Computed values

According to MS1, Na substituting for In in Ti2InN (space group P63/mmc) (1 in 8) (remark: doubtful: it includes the strain energy of another functional's geometry) has a ΔE_sub of 1.77 eV.
At the r²SCAN+SOC level, a Ta atom occupying a Zr lattice site (TaZr) (site 1 of 4) in ordered Zr0.625Ti0.375N (space group Cmm2, No. 35) (1 in 10) (remark: doubtful: it includes the strain energy of another functional's geometry) shows a ΔE_sub of 1.48 eV.